First-principles data

We ran r²SCAN on a (01-12)-oriented surface of LiIrPt3Zn3 (R-3m) and found that its work function is 4.70 eV.